hexagonal AlF3 (space group P6_322); HSE06; theoretical band-gap energy 10.51 eV [experimental value: AlF3 (R-3c): band gap 11.0 eV (approximate value)]
tetragonal BaCu2S2 (space group I4/mmm); HSE06; theoretical band-gap energy 1.45 eV [experimental value: BaCu2S2 (α, Pnma): band gap 2.3 eV]